1. SiC [Cm]: r²SCAN D(E) averaged from about 0.2 eV below to about 0.2 eV above EF 0.144 states/eV per atom